Compound  Space group  System  Functional  Remark  Specific surface energy [J/m²]
IrNiSb6(11-1)  C2/m  NSP calculation  r2SCAN+rVV10  -  0.96
InTi2N MAX phase(20-21)  -  -  GGA-PBEsol  -  1.77
Ag5YSr2S6(001)  C2/m  -  r²SCAN  -  0.51
pyrochlore Ir2La2O7(110)  -  -  GGA-PBEsol  -  1.20
CuN3 (copper(I) azide)  I4_1/amd  (112) slab  r2SCAN+rVV10  perhaps lowered by a distortion  0.30
GdPd3As2  C2/m  (101) surface  r²SCAN  -  1.11
DyTl  Pm-3m  (110) surface  r²SCAN  -  0.85
Cu6ZnAl3  P3m1  (01-13) surface  r²SCAN  perhaps lowered by a distortion  0.65